Simulation summary

When zirconium titanate [Cmmm] (+1% (001) biaxial strain) is calculated with rigid-ion Morse (force field), the volume is 12 A^3/atom.

When SnMo<sub>3</sub>S<sub>8</sub> [Pmm2] (-1.2% (010) biaxial strain) is calculated with PBE+D3(BJ), the volume is 18 A^3/atom.